Relaxed structures from a DFT study of these cases:
- a 2-atom Re cluster on bare β-Si3N4(0001)
- a single Re adatom on bare β-Si3N4(0001)
- a 3-atom Re cluster on bare β-Si3N4(0001)
- a 4-atom Re cluster on bare β-Si3N4(0001)
- a 5-atom Re cluster on bare β-Si3N4(0001)
- a 6-atom Re cluster on bare β-Si3N4(0001)

They can include metastable forms and reference structures, such as a clean host or a free molecule. Learned potentials proposed many of the starting structures, and made any amorphous part.

A slab (H18N60Re5Si45, net moment 3 μB), relaxed in PBEsol with the first 60 atoms held:
128
Lattice="13.1581 0 0 -6.5791 11.3953 0 0 0 25.8" pbc="T T F"
H 10.907 0.976 2
H 6.859 1.36 2
H 1.971 1.461 2
H 4.328 4.775 2
H 0.28 5.159 2
H 8.55 5.26 2
H -2.251 8.573 2
H 6.859 8.957 2
H 1.971 9.058 2
H 4.547 1.866 2.36
H -0.658 2.726 2.36
H 9.269 3.005 2.36
H -2.032 5.664 2.36
H 5.922 6.525 2.36
H 2.69 6.803 2.36
H 4.547 9.463 2.36
H -0.657 10.323 2.36
H -3.889 10.601 2.36
N 8.772 0 3.197
Si 10.487 0.212 3.197
Si 7.731 1.379 3.197
Si 1.52 2.207 3.197
N -0.204 2.392 3.197
N 4.609 2.426 3.197
N 8.752 2.779 3.197
N 2.193 3.798 3.197
Si 3.908 4.011 3.197
Si 1.152 5.177 3.197
Si 8.099 6.006 3.197
N -1.97 6.225 3.197
N 6.376 6.19 3.197
N 2.173 6.577 3.197
N -4.386 7.597 3.197
Si -2.672 7.809 3.197
Si 7.731 8.975 3.197
Si 1.52 9.804 3.197
N -0.204 9.989 3.197
N 4.609 10.023 3.197
N -4.406 10.375 3.197
N 4.386 0 4.649
N 10.985 1.02 4.649
N 1.97 1.372 4.649
N 6.782 1.406 4.649
Si 5.059 1.591 4.649
Si -1.152 2.42 4.649
Si 9.251 3.586 4.649
N -2.193 3.798 4.649
N 4.406 4.818 4.649
N 0.203 5.205 4.649
N 8.549 5.171 4.649
Si -1.52 5.39 4.649
Si 5.427 6.218 4.649
Si 2.672 7.384 4.649
N 4.386 7.597 4.649
N -2.173 8.617 4.649
N 1.97 8.969 4.649
N 6.782 9.003 4.649
Si 5.059 9.188 4.649
Si -1.152 10.017 4.649
Si -3.908 11.183 4.649
N 8.775 0 6.141
Si 10.5 0.19 6.087
Si 7.721 1.396 6.095
Si 1.489 2.203 6.085
N -0.24 2.365 6.118
N 4.652 2.42 6.114
N 8.709 2.827 6.119
N 2.184 3.791 6.123
Si 3.912 3.977 6.093
Si 1.154 5.175 6.105
Si 8.134 6.023 6.084
N -1.973 6.206 6.115
N 6.406 6.205 6.073
N 2.179 6.587 6.081
N -4.362 7.617 6.147
Si -2.632 7.812 6.135
Si 7.759 9.009 6.08
Si 1.49 9.807 6.11
N -0.23 9.98 6.114
N 4.659 10.001 6.134
N -4.41 10.423 6.128
N 4.368 4.862 7.492
Si 5.456 6.17 7.499
Si 2.7 7.426 7.488
N 4.379 0.054 7.633
N 10.922 1.008 7.566
N 6.783 1.29 7.566
N 1.997 1.434 7.558
Si -1.169 2.401 7.647
N 10.926 3.771 7.578
N 0.217 5.204 7.553
N 8.526 5.234 7.604
Si -1.521 5.33 7.573
N -2.182 8.615 7.609
N 6.848 8.916 7.576
N 1.985 8.985 7.56
Si -1.19 10.067 7.59
Si 5.042 1.676 7.699
Si 9.205 3.58 7.661
N 4.432 7.596 7.686
Si 5.132 9.225 7.666
Si -3.911 11.229 7.659
Si 7.961 1.381 8.792
Si 1.36 2.421 8.797
Si -5.126 9.049 8.813
Si 3.856 11.364 8.825
Si 7.899 6.218 8.85
N 2.356 6.455 8.887
N 4.629 2.56 9.047
N -1.973 6.125 9.036
N -0.193 10.023 9.009
N -0.244 2.427 9.05
N 8.752 2.764 9.06
Si 3.933 4.064 9.068
Si 1.075 5.22 9.096
N 6.244 6.226 9.088
Si 1.531 9.661 9.141
N 4.656 9.98 9.089
N -4.354 10.431 9.082
Si -2.472 7.792 9.163
N 2.161 3.83 9.283
N -4.347 7.594 9.33
N 2.205 11.339 9.301
Re 4.18 6.436 9.848
Re -0.496 8.75 10.436
Re -0.637 6.378 10.477
Re 1.588 7.464 10.492
Re 3.255 6.372 11.851

A slab (H18N60Re5Si45, net moment 3 μB), relaxed in rev-vdW-DF2 with the first 60 atoms held:
128
Lattice="13.1581 0 0 -6.5791 11.3953 0 0 0 25.8" pbc="T T F"
H 10.907 0.976 2
H 6.859 1.36 2
H 1.971 1.461 2
H 4.328 4.775 2
H 0.28 5.159 2
H 8.55 5.26 2
H -2.251 8.573 2
H 6.859 8.957 2
H 1.971 9.058 2
H 4.547 1.866 2.36
H -0.658 2.726 2.36
H 9.269 3.005 2.36
H -2.032 5.664 2.36
H 5.922 6.525 2.36
H 2.69 6.803 2.36
H 4.547 9.463 2.36
H -0.657 10.323 2.36
H -3.889 10.601 2.36
N 8.772 0 3.197
Si 10.487 0.212 3.197
Si 7.731 1.379 3.197
Si 1.52 2.207 3.197
N -0.204 2.392 3.197
N 4.609 2.426 3.197
N 8.752 2.779 3.197
N 2.193 3.798 3.197
Si 3.908 4.011 3.197
Si 1.152 5.177 3.197
Si 8.099 6.006 3.197
N -1.97 6.225 3.197
N 6.376 6.19 3.197
N 2.173 6.577 3.197
N -4.386 7.597 3.197
Si -2.672 7.809 3.197
Si 7.731 8.975 3.197
Si 1.52 9.804 3.197
N -0.204 9.989 3.197
N 4.609 10.023 3.197
N -4.406 10.375 3.197
N 4.386 0 4.649
N 10.985 1.02 4.649
N 1.97 1.372 4.649
N 6.782 1.406 4.649
Si 5.059 1.591 4.649
Si -1.152 2.42 4.649
Si 9.251 3.586 4.649
N -2.193 3.798 4.649
N 4.406 4.818 4.649
N 0.203 5.205 4.649
N 8.549 5.171 4.649
Si -1.52 5.39 4.649
Si 5.427 6.218 4.649
Si 2.672 7.384 4.649
N 4.386 7.597 4.649
N -2.173 8.617 4.649
N 1.97 8.969 4.649
N 6.782 9.003 4.649
Si 5.059 9.188 4.649
Si -1.152 10.017 4.649
Si -3.908 11.183 4.649
Si 10.5 0.189 6.093
Si 7.722 1.397 6.101
Si 1.488 2.202 6.091
N -0.241 2.364 6.124
N 4.653 2.419 6.121
N 8.712 2.828 6.126
N 2.183 3.792 6.127
Si 3.914 3.977 6.099
Si 1.153 5.178 6.111
Si 8.13 6.024 6.089
N -1.97 6.206 6.121
N 6.401 6.202 6.081
N 2.18 6.591 6.089
N -4.363 7.617 6.147
Si -2.631 7.811 6.139
Si 7.758 9.011 6.087
Si 1.489 9.804 6.117
N -0.232 9.979 6.12
N 4.657 9.999 6.139
N -4.41 10.425 6.134
N 2.196 11.394 6.142
N 4.365 4.854 7.507
Si 5.452 6.165 7.511
Si 2.695 7.425 7.505
N 4.379 0.052 7.64
N 10.921 1.004 7.578
N 6.79 1.296 7.579
N 1.993 1.437 7.57
N 10.929 3.773 7.587
N 0.221 5.21 7.567
N 8.528 5.238 7.612
Si -1.519 5.335 7.585
N -2.183 8.611 7.619
N 6.848 8.922 7.586
N 1.978 8.985 7.577
Si -1.191 10.062 7.601
Si 5.049 1.673 7.71
Si -1.171 2.397 7.658
Si 9.205 3.587 7.671
N 4.429 7.594 7.692
Si 5.132 9.223 7.674
Si -3.913 11.232 7.669
Si 7.949 1.395 8.829
Si 1.359 2.404 8.831
Si -5.149 9.056 8.848
Si 7.908 6.197 8.886
N 2.352 6.466 8.919
Si 3.868 11.374 8.858
N -0.199 10.022 9.029
N -0.248 2.421 9.067
N 4.638 2.552 9.068
N 8.752 2.778 9.079
Si 3.941 4.058 9.091
Si 1.076 5.221 9.114
N -1.975 6.127 9.053
N 6.249 6.228 9.099
N 4.655 9.977 9.102
N -4.355 10.432 9.097
Si -2.481 7.795 9.181
Si 1.528 9.666 9.163
N 2.161 3.825 9.297
N -4.357 7.597 9.345
N 2.207 11.349 9.316
Re 4.188 6.443 9.898
Re -0.641 6.365 10.519
Re 1.583 7.478 10.539
Re -0.523 8.761 10.476
Re 3.271 6.395 11.915

A slab (H18N60Re6Si45, net moment 4 μB), relaxed in r2SCAN+rVV10 with the first 60 atoms held:
129
Lattice="13.1581 0 0 -6.5791 11.3953 0 0 0 25.8" pbc="T T F"
H 10.907 0.976 2
H 6.859 1.36 2
H 1.971 1.461 2
H 4.328 4.775 2
H 0.28 5.159 2
H 8.55 5.26 2
H -2.251 8.573 2
H 6.859 8.957 2
H 1.971 9.058 2
H 4.547 1.866 2.36
H -0.658 2.726 2.36
H 9.269 3.005 2.36
H -2.032 5.664 2.36
H 5.922 6.525 2.36
H 2.69 6.803 2.36
H 4.547 9.463 2.36
H -0.657 10.323 2.36
H -3.889 10.601 2.36
N 8.772 0 3.197
Si 10.487 0.212 3.197
Si 7.731 1.379 3.197
Si 1.52 2.207 3.197
N -0.204 2.392 3.197
N 4.609 2.426 3.197
N 8.752 2.779 3.197
N 2.193 3.798 3.197
Si 3.908 4.011 3.197
Si 1.152 5.177 3.197
Si 8.099 6.006 3.197
N -1.97 6.225 3.197
N 6.376 6.19 3.197
N 2.173 6.577 3.197
N -4.386 7.597 3.197
Si -2.672 7.809 3.197
Si 7.731 8.975 3.197
Si 1.52 9.804 3.197
N -0.204 9.989 3.197
N 4.609 10.023 3.197
N -4.406 10.375 3.197
N 4.386 0 4.649
N 10.985 1.02 4.649
N 1.97 1.372 4.649
N 6.782 1.406 4.649
Si 5.059 1.591 4.649
Si -1.152 2.42 4.649
Si 9.251 3.586 4.649
N -2.193 3.798 4.649
N 4.406 4.818 4.649
N 0.203 5.205 4.649
N 8.549 5.171 4.649
Si -1.52 5.39 4.649
Si 5.427 6.218 4.649
Si 2.672 7.384 4.649
N 4.386 7.597 4.649
N -2.173 8.617 4.649
N 1.97 8.969 4.649
N 6.782 9.003 4.649
Si 5.059 9.188 4.649
Si -1.152 10.017 4.649
Si -3.908 11.183 4.649
Si 10.49 0.187 6.067
Si 7.724 1.394 6.081
Si 1.499 2.208 6.079
N -0.23 2.347 6.11
N 4.651 2.425 6.103
N 8.729 2.799 6.102
N 2.197 3.792 6.12
Si 3.928 3.99 6.095
Si 1.164 5.173 6.086
Si 8.106 6.009 6.108
N -1.981 6.199 6.102
N 6.377 6.196 6.101
N 2.182 6.585 6.085
N -4.373 7.611 6.137
Si -2.646 7.797 6.119
Si 7.763 9.005 6.071
Si 1.488 9.8 6.094
N -0.226 9.989 6.102
N 4.66 10.015 6.129
N -4.415 10.425 6.12
N 2.194 11.39 6.135
N 6.777 1.305 7.549
N 4.346 4.883 7.503
N 0.186 5.151 7.492
Si -1.534 5.302 7.538
Si 2.715 7.392 7.517
N 1.994 8.975 7.524
N 4.372 0.038 7.606
N 10.961 0.959 7.554
N 1.997 1.448 7.559
Si -1.154 2.379 7.633
Si 9.225 3.574 7.626
N 10.943 3.734 7.559
N 8.58 5.199 7.568
Si 5.439 6.201 7.566
N 4.423 7.627 7.628
N -2.157 8.597 7.581
N 6.848 8.947 7.571
Si 5.146 9.193 7.602
Si -1.199 10.054 7.562
Si 5.032 1.654 7.664
Si -3.921 11.233 7.651
Si 10.398 0.022 8.818
Si 7.935 1.392 8.775
Si 1.339 2.399 8.809
Si -5.084 9.009 8.777
N 2.223 6.479 8.902
N -0.257 2.353 9.046
N 4.579 2.534 8.993
N 8.804 2.718 9.014
Si 3.9 4.034 8.979
Si 0.98 5.255 9.031
N -1.937 6.109 9.004
N 6.417 6.241 9.003
N -0.201 10.025 8.977
N -4.379 10.424 9.048
Si 8.137 5.99 9.056
Si -2.47 7.755 9.11
Si 1.504 9.666 9.058
N 4.603 9.975 9.097
N -4.271 7.593 9.246
N 2.097 3.855 9.268
N 2.183 11.337 9.252
Re 4.051 8.485 10.447
Re -0.511 8.753 10.415
Re -0.631 6.376 10.488
Re 1.679 7.647 10.464
Re 3.379 5.711 10.741
Re 5.421 6.666 10.672

A slab (H18N60Re6Si45, net moment 4 μB), relaxed in r2SCAN+rVV10 with the first 60 atoms held:
129
Lattice="13.1581 0 0 -6.5791 11.3953 0 0 0 25.8" pbc="T T F"
H 10.907 0.976 2
H 6.859 1.36 2
H 1.971 1.461 2
H 4.328 4.775 2
H 0.28 5.159 2
H 8.55 5.26 2
H -2.251 8.573 2
H 6.859 8.957 2
H 1.971 9.058 2
H 4.547 1.866 2.36
H -0.658 2.726 2.36
H 9.269 3.005 2.36
H -2.032 5.664 2.36
H 5.922 6.525 2.36
H 2.69 6.803 2.36
H 4.547 9.463 2.36
H -0.657 10.323 2.36
H -3.889 10.601 2.36
N 8.772 0 3.197
Si 10.487 0.212 3.197
Si 7.731 1.379 3.197
Si 1.52 2.207 3.197
N -0.204 2.392 3.197
N 4.609 2.426 3.197
N 8.752 2.779 3.197
N 2.193 3.798 3.197
Si 3.908 4.011 3.197
Si 1.152 5.177 3.197
Si 8.099 6.006 3.197
N -1.97 6.225 3.197
N 6.376 6.19 3.197
N 2.173 6.577 3.197
N -4.386 7.597 3.197
Si -2.672 7.809 3.197
Si 7.731 8.975 3.197
Si 1.52 9.804 3.197
N -0.204 9.989 3.197
N 4.609 10.023 3.197
N -4.406 10.375 3.197
N 4.386 0 4.649
N 10.985 1.02 4.649
N 1.97 1.372 4.649
N 6.782 1.406 4.649
Si 5.059 1.591 4.649
Si -1.152 2.42 4.649
Si 9.251 3.586 4.649
N -2.193 3.798 4.649
N 4.406 4.818 4.649
N 0.203 5.205 4.649
N 8.549 5.171 4.649
Si -1.52 5.39 4.649
Si 5.427 6.218 4.649
Si 2.672 7.384 4.649
N 4.386 7.597 4.649
N -2.173 8.617 4.649
N 1.97 8.969 4.649
N 6.782 9.003 4.649
Si 5.059 9.188 4.649
Si -1.152 10.017 4.649
Si -3.908 11.183 4.649
Si 10.488 0.184 6.063
Si 7.72 1.393 6.084
Si 1.499 2.217 6.076
N -0.233 2.355 6.11
N 4.649 2.425 6.101
N 8.721 2.812 6.108
N 2.195 3.8 6.111
Si 3.928 3.991 6.108
Si 1.165 5.182 6.091
Si 8.1 6.022 6.061
N -1.986 6.202 6.103
N 6.38 6.184 6.102
N 2.187 6.589 6.089
Si -2.641 7.802 6.122
Si 7.756 9.024 6.08
Si 1.489 9.798 6.095
N -0.225 9.988 6.102
N 4.665 10.017 6.129
N -4.413 10.43 6.125
N 2.192 11.391 6.13
N -4.383 7.617 6.154
N 10.934 0.978 7.543
N 6.776 1.309 7.549
N 4.355 4.86 7.529
N 0.192 5.183 7.503
N 8.613 5.228 7.54
Si 2.731 7.395 7.524
N 2.003 8.979 7.523
N 4.375 0.044 7.597
N 1.988 1.454 7.553
Si -1.159 2.38 7.633
Si 9.234 3.568 7.631
N 10.944 3.748 7.569
Si -1.526 5.319 7.552
Si 5.421 6.179 7.568
N 4.443 7.614 7.597
N -2.166 8.61 7.578
N 6.851 8.976 7.592
Si 5.128 9.186 7.613
Si -1.194 10.063 7.564
Si -3.913 11.258 7.649
Si 5.027 1.665 7.671
Si 10.38 0.029 8.802
Si 7.918 1.413 8.786
Si 1.315 2.41 8.797
Si 8.088 6.255 8.753
Si -5.105 9.083 8.816
N 2.266 6.496 8.924
N -0.277 2.312 9.047
N 4.583 2.526 9.007
N 8.759 2.764 9.025
Si 1.006 5.279 9.044
N -1.958 6.12 9.013
N 6.453 6.29 9.003
N -0.201 10.03 8.98
Si 3.897 4.031 9.061
Si -2.407 7.786 9.125
Si 1.504 9.666 9.061
N 4.558 9.975 9.079
N -4.352 10.467 9.071
N 2.07 3.855 9.227
N -4.262 7.645 9.291
N 2.171 11.361 9.259
Re -0.526 8.775 10.442
Re -0.629 6.38 10.511
Re 1.67 7.672 10.468
Re 3.488 5.808 10.741
Re 5.38 6.93 10.662
Re 3.94 8.723 10.664

A slab (H18N60Re6Si45), relaxed in r2SCAN+rVV10 with the first 60 atoms held:
129
Lattice="13.1581 0 0 -6.5791 11.3953 0 0 0 25.8" pbc="T T F"
H 10.907 0.976 2
H 6.859 1.36 2
H 1.971 1.461 2
H 4.328 4.775 2
H 0.28 5.159 2
H 8.55 5.26 2
H -2.251 8.573 2
H 6.859 8.957 2
H 1.971 9.058 2
H 4.547 1.866 2.36
H -0.658 2.726 2.36
H 9.269 3.005 2.36
H -2.032 5.664 2.36
H 5.922 6.525 2.36
H 2.69 6.803 2.36
H 4.547 9.463 2.36
H -0.657 10.323 2.36
H -3.889 10.601 2.36
N 8.772 0 3.197
Si 10.487 0.212 3.197
Si 7.731 1.379 3.197
Si 1.52 2.207 3.197
N -0.204 2.392 3.197
N 4.609 2.426 3.197
N 8.752 2.779 3.197
N 2.193 3.798 3.197
Si 3.908 4.011 3.197
Si 1.152 5.177 3.197
Si 8.099 6.006 3.197
N -1.97 6.225 3.197
N 6.376 6.19 3.197
N 2.173 6.577 3.197
N -4.386 7.597 3.197
Si -2.672 7.809 3.197
Si 7.731 8.975 3.197
Si 1.52 9.804 3.197
N -0.204 9.989 3.197
N 4.609 10.023 3.197
N -4.406 10.375 3.197
N 4.386 0 4.649
N 10.985 1.02 4.649
N 1.97 1.372 4.649
N 6.782 1.406 4.649
Si 5.059 1.591 4.649
Si -1.152 2.42 4.649
Si 9.251 3.586 4.649
N -2.193 3.798 4.649
N 4.406 4.818 4.649
N 0.203 5.205 4.649
N 8.549 5.171 4.649
Si -1.52 5.39 4.649
Si 5.427 6.218 4.649
Si 2.672 7.384 4.649
N 4.386 7.597 4.649
N -2.173 8.617 4.649
N 1.97 8.969 4.649
N 6.782 9.003 4.649
Si 5.059 9.188 4.649
Si -1.152 10.017 4.649
Si -3.908 11.183 4.649
N -2.003 6.259 6.04
N 8.76 0.004 6.128
Si 10.49 0.167 6.082
Si 7.745 1.4 6.077
Si 1.525 2.211 6.102
N -0.209 2.393 6.069
N 4.658 2.415 6.115
N 8.763 2.822 6.14
N 2.203 3.795 6.115
Si 3.925 3.99 6.079
Si 1.181 5.197 6.101
Si 8.055 6.017 6.073
N 6.34 6.153 6.117
N 2.159 6.613 6.109
N 8.747 7.603 6.131
Si -2.702 7.85 6.106
Si 7.721 9.007 6.117
Si 1.494 9.79 6.082
N -0.227 9.963 6.11
N 4.622 9.996 6.11
N -4.389 10.393 6.12
Si -1.473 5.513 7.447
N 10.95 1.008 7.505
Si -1.175 2.367 7.473
N 4.327 4.817 7.547
N 0.189 5.174 7.517
N 2.057 9.022 7.536
N 4.414 0.003 7.59
N 1.94 1.403 7.563
N 6.847 1.436 7.579
Si 9.214 3.647 7.626
N -2.178 3.841 7.645
N 8.576 5.233 7.565
Si 5.393 6.186 7.648
N 4.36 7.564 7.612
N -2.185 8.57 7.594
N 6.797 8.988 7.565
Si 5.057 9.127 7.59
Si -1.147 9.989 7.645
Si -3.879 11.228 7.588
Si 5.075 1.604 7.654
Si 2.628 7.343 7.679
Si 7.986 1.371 8.815
Si 3.778 3.787 8.785
Si 7.917 6.245 8.791
Si 1.418 9.96 8.786
N -0.258 2.558 8.91
N 4.592 2.413 9.036
N -1.975 6.097 9.009
N 6.334 6.18 9.04
N 2.064 6.591 9.04
N 4.593 9.979 9.023
N -0.167 10.082 9.011
N -4.374 10.421 9.04
Si 10.668 0.235 9.077
Si 1.468 2.178 9.102
N 8.87 2.762 9.111
Si 1.106 5.251 9.116
Si -2.616 7.719 9.08
Si 7.673 9.077 9.111
N 2.153 3.799 9.235
N -4.386 7.627 9.247
N 2.278 11.39 9.268
Re -1.363 4.25 9.612
Re 1.484 0.173 10.492
Re 12.186 1.375 10.5
Re 5.925 10.162 10.511
Re 10.321 2.916 10.655
Re 0.043 0.01 12.313

A slab (H18N60Re6Si45, net moment 4 μB), relaxed in PBEsol with the first 60 atoms held:
129
Lattice="13.1581 0 0 -6.5791 11.3953 0 0 0 25.8" pbc="T T F"
H 10.907 0.976 2
H 6.859 1.36 2
H 1.971 1.461 2
H 4.328 4.775 2
H 0.28 5.159 2
H 8.55 5.26 2
H -2.251 8.573 2
H 6.859 8.957 2
H 1.971 9.058 2
H 4.547 1.866 2.36
H -0.658 2.726 2.36
H 9.269 3.005 2.36
H -2.032 5.664 2.36
H 5.922 6.525 2.36
H 2.69 6.803 2.36
H 4.547 9.463 2.36
H -0.657 10.323 2.36
H -3.889 10.601 2.36
N 8.772 0 3.197
Si 10.487 0.212 3.197
Si 7.731 1.379 3.197
Si 1.52 2.207 3.197
N -0.204 2.392 3.197
N 4.609 2.426 3.197
N 8.752 2.779 3.197
N 2.193 3.798 3.197
Si 3.908 4.011 3.197
Si 1.152 5.177 3.197
Si 8.099 6.006 3.197
N -1.97 6.225 3.197
N 6.376 6.19 3.197
N 2.173 6.577 3.197
N -4.386 7.597 3.197
Si -2.672 7.809 3.197
Si 7.731 8.975 3.197
Si 1.52 9.804 3.197
N -0.204 9.989 3.197
N 4.609 10.023 3.197
N -4.406 10.375 3.197
N 4.386 0 4.649
N 10.985 1.02 4.649
N 1.97 1.372 4.649
N 6.782 1.406 4.649
Si 5.059 1.591 4.649
Si -1.152 2.42 4.649
Si 9.251 3.586 4.649
N -2.193 3.798 4.649
N 4.406 4.818 4.649
N 0.203 5.205 4.649
N 8.549 5.171 4.649
Si -1.52 5.39 4.649
Si 5.427 6.218 4.649
Si 2.672 7.384 4.649
N 4.386 7.597 4.649
N -2.173 8.617 4.649
N 1.97 8.969 4.649
N 6.782 9.003 4.649
Si 5.059 9.188 4.649
Si -1.152 10.017 4.649
Si -3.908 11.183 4.649
Si 10.492 0.192 6.078
Si 7.72 1.391 6.088
Si 1.502 2.206 6.087
N -0.228 2.348 6.114
N 4.649 2.425 6.106
N 8.728 2.798 6.107
N 2.197 3.792 6.131
Si 3.927 3.993 6.098
Si 1.16 5.171 6.095
Si 8.112 6.008 6.114
N -1.986 6.2 6.108
N 6.381 6.197 6.105
N 2.182 6.585 6.095
Si -2.644 7.803 6.127
Si 7.758 9.004 6.08
Si 1.493 9.797 6.102
N -0.223 9.989 6.106
N 4.663 10.018 6.136
N -4.418 10.426 6.127
N -4.372 7.613 6.151
N 2.194 11.391 6.151
N 4.346 4.891 7.506
N 0.182 5.149 7.504
Si -1.542 5.303 7.55
Si 2.718 7.385 7.537
N 1.997 8.97 7.536
N 4.369 0.038 7.612
N 10.975 0.963 7.564
N 6.766 1.303 7.555
N 2.001 1.445 7.571
Si -1.142 2.385 7.643
Si 9.225 3.562 7.634
N 10.942 3.732 7.566
N 8.582 5.195 7.581
Si 5.447 6.206 7.575
N 4.428 7.631 7.643
N -2.151 8.597 7.595
N 6.845 8.945 7.585
Si 5.141 9.207 7.619
Si -1.191 10.059 7.571
Si 5.02 1.658 7.672
Si -3.923 11.224 7.662
Si 7.928 1.383 8.785
Si 1.351 2.406 8.827
Si -5.074 9.001 8.788
Si 10.4 0.051 8.854
N 2.23 6.469 8.942
N 4.574 2.531 9.015
N 8.817 2.707 9.037
Si 3.904 4.041 8.987
N -1.941 6.095 9.037
N 6.417 6.234 9.031
N -0.2 10.037 8.994
N -0.254 2.377 9.072
Si 0.948 5.248 9.065
Si 8.152 5.986 9.076
Si -2.45 7.758 9.131
Si 1.514 9.663 9.077
N 4.6 9.982 9.13
N -4.369 10.422 9.075
N 2.105 3.866 9.305
N -4.257 7.587 9.28
N 2.175 11.334 9.279
Re 4.055 8.468 10.41
Re -0.494 8.753 10.42
Re -0.63 6.397 10.506
Re 1.687 7.657 10.488
Re 3.347 5.718 10.696
Re 5.408 6.667 10.669

A slab (H18N60Re6Si45, net moment 4 μB), relaxed in rev-vdW-DF2 with the first 60 atoms held:
129
Lattice="13.1581 0 0 -6.5791 11.3953 0 0 0 25.8" pbc="T T F"
H 10.907 0.976 2
H 6.859 1.36 2
H 1.971 1.461 2
H 4.328 4.775 2
H 0.28 5.159 2
H 8.55 5.26 2
H -2.251 8.573 2
H 6.859 8.957 2
H 1.971 9.058 2
H 4.547 1.866 2.36
H -0.658 2.726 2.36
H 9.269 3.005 2.36
H -2.032 5.664 2.36
H 5.922 6.525 2.36
H 2.69 6.803 2.36
H 4.547 9.463 2.36
H -0.657 10.323 2.36
H -3.889 10.601 2.36
N 8.772 0 3.197
Si 10.487 0.212 3.197
Si 7.731 1.379 3.197
Si 1.52 2.207 3.197
N -0.204 2.392 3.197
N 4.609 2.426 3.197
N 8.752 2.779 3.197
N 2.193 3.798 3.197
Si 3.908 4.011 3.197
Si 1.152 5.177 3.197
Si 8.099 6.006 3.197
N -1.97 6.225 3.197
N 6.376 6.19 3.197
N 2.173 6.577 3.197
N -4.386 7.597 3.197
Si -2.672 7.809 3.197
Si 7.731 8.975 3.197
Si 1.52 9.804 3.197
N -0.204 9.989 3.197
N 4.609 10.023 3.197
N -4.406 10.375 3.197
N 4.386 0 4.649
N 10.985 1.02 4.649
N 1.97 1.372 4.649
N 6.782 1.406 4.649
Si 5.059 1.591 4.649
Si -1.152 2.42 4.649
Si 9.251 3.586 4.649
N -2.193 3.798 4.649
N 4.406 4.818 4.649
N 0.203 5.205 4.649
N 8.549 5.171 4.649
Si -1.52 5.39 4.649
Si 5.427 6.218 4.649
Si 2.672 7.384 4.649
N 4.386 7.597 4.649
N -2.173 8.617 4.649
N 1.97 8.969 4.649
N 6.782 9.003 4.649
Si 5.059 9.188 4.649
Si -1.152 10.017 4.649
Si -3.908 11.183 4.649
Si 10.491 0.191 6.082
Si 7.72 1.391 6.095
Si 1.501 2.206 6.093
N -0.23 2.349 6.121
N 4.651 2.425 6.115
N 8.728 2.801 6.114
N 2.197 3.794 6.133
Si 3.929 3.995 6.107
Si 1.158 5.175 6.101
Si 8.11 6.007 6.12
N -1.982 6.199 6.114
N 6.378 6.195 6.112
N 2.183 6.587 6.099
Si -2.642 7.804 6.133
Si 7.758 9.006 6.086
Si 1.492 9.793 6.109
N -0.226 9.987 6.113
N 4.661 10.016 6.14
N -4.415 10.426 6.132
N 2.193 11.388 6.149
N -4.372 7.613 6.154
N 4.345 4.884 7.527
N 0.187 5.153 7.519
Si 2.716 7.385 7.546
N 4.371 0.037 7.621
N 10.964 0.962 7.573
N 6.774 1.305 7.568
N 1.995 1.445 7.581
Si 9.221 3.569 7.646
N 10.942 3.735 7.577
N 8.578 5.2 7.593
Si -1.538 5.308 7.562
Si 5.445 6.203 7.587
N 4.428 7.629 7.643
N -2.15 8.594 7.606
N 6.846 8.95 7.596
N 1.993 8.972 7.552
Si 5.14 9.204 7.627
Si -1.19 10.056 7.584
Si 5.028 1.657 7.685
Si -1.148 2.38 7.652
Si -3.924 11.228 7.671
Si 7.916 1.397 8.823
Si -5.093 9.012 8.822
Si 10.413 0.061 8.884
Si 1.342 2.384 8.857
N 4.586 2.526 9.037
Si 3.908 4.038 9.021
N 6.414 6.244 9.047
N 2.23 6.476 8.956
N -0.204 10.033 9.017
N -0.266 2.361 9.089
N 8.812 2.721 9.056
Si 0.966 5.248 9.077
Si 8.146 5.984 9.097
N -1.94 6.1 9.054
Si 1.512 9.667 9.097
N 4.602 9.983 9.143
N -4.367 10.428 9.092
Si -2.456 7.763 9.15
N 2.101 3.85 9.312
N -4.265 7.593 9.294
N 2.181 11.343 9.295
Re -0.629 6.372 10.544
Re 1.699 7.659 10.519
Re 4.07 8.487 10.474
Re -0.505 8.752 10.463
Re 5.439 6.68 10.726
Re 3.393 5.709 10.777
